| crystal | case | method | remark | result |
|---|---|---|---|---|
| Si(100)-2×1 with each dimer capped by one NH₂ and one H and all NH₂ aligned along one side of the row | etch step (*Si)2(*SiH)Si(NH2) + H2O(g) + H2O(g) → (*Si)2Si(NH2)(OH) + *SiH2 + H2O(g) (H2O breaking the Si-Si dimer bond, with a second H2O as the proton's relay), simulation box with 1.18 nm² in-plane area | transition-state theory on RPBE//r2SCAN+rVV10 | r2SCAN+rVV10 missed its lab check on barriers; the saddle may be that of another motion | log10 of the rate constant of crossing the barrier in s⁻¹ (from the adsorbed state, 25 °C) -20.8; log10 of the rate constant of crossing the barrier in s⁻¹ (from the adsorbed state, 250 °C) -7.0 |
| (101)-oriented alpha-cristobalite SiO₂ with a silanol number of 4.9 OH/nm2 (all single silanols) | reaction O-H* + SiI4 → O-SiI3* + HI (first ligand exchange), simulation box cross-sectional area: 1.63 nm2 | transition-state theory on HSE06-D3(BJ)//r2SCAN+rVV10 with a CCSD(T) cluster correction | r2SCAN+rVV10 missed its lab check on barriers | log10 of the rate constant of crossing the barrier in s⁻¹ (from the adsorbed state, 300 °C) 1.7; log10 of the rate constant of crossing the barrier in s⁻¹ (from the adsorbed state, 400 °C) 3.3 |
| Ge(111):H (1 H per top Ge) | etch step (*Ge)3Ge(OH) + H2O(g) + NH3(g) → (*Ge)2Ge(OH)2 + *GeH + NH3(g) (H2O breaking the Ge-Ge back bond, with NH3 as the proton's relay), simulation box with 1.25 nm² in-plane area | transition-state theory on HSE06-D3(BJ)//r2SCAN+rVV10 with a ωB97M-V cluster correction | r2SCAN+rVV10 missed its lab check on barriers | log10 of the rate constant of crossing the barrier in s⁻¹ (from the adsorbed state, 25 °C) -32.0; log10 of the rate constant of crossing the barrier in s⁻¹ (from the adsorbed state, 250 °C) -13.5; log10 of the rate constant of crossing the barrier in s⁻¹ (from the adsorbed state, 600 °C) -3.5 |
| amorphous Si₃N₄ surface terminated with 4.3 NH₂ and 4.3 NH per nm² | etch step (*N)3Si(NH2) + HF(g) + NH3(g) → (*N)3SiF + NH3(g) + NH3(g) (HF replacing NH2, with NH3 as the proton's relay), scission of the 1.72 Å bond at the Si with starting Si-N bonds of 1.72, 1.75, 1.77 and 1.77 Å, in-plane cell area 1.16 nm² | transition-state theory on HSE06-D3(BJ)//r2SCAN+rVV10 | r2SCAN+rVV10 missed its lab check on barriers; its edge-sharing tetrahedra may be unusually reactive; one patch of a glass that a learned potential made; one site of one small amorphous model; the barrier may be largely the molecule's release from another site; the surface is metastable, as it has a lower form | log10 of the rate constant of crossing the barrier in s⁻¹ (from the adsorbed state, 25 °C) -11.6 |
| hydroxylated α-Al₂O₃(0001), with 15.3 bridging OH per nm² | reaction O-H* + TaF5 → O-TaF4* + HF (first ligand exchange), simulation box cross-sectional area: 1.37 nm2 | transition-state theory on r2SCAN+rVV10 | this method missed its lab check on barriers | log10 of the rate constant of crossing the barrier in s⁻¹ (from the adsorbed state, 100 °C) 3.5; log10 of the rate constant of crossing the barrier in s⁻¹ (from the adsorbed state, 200 °C) 5.1; log10 of the rate constant of crossing the barrier in s⁻¹ (from the adsorbed state, 300 °C) 6.2; log10 of the rate constant of crossing the barrier in s⁻¹ (from the adsorbed state, 400 °C) 6.9 |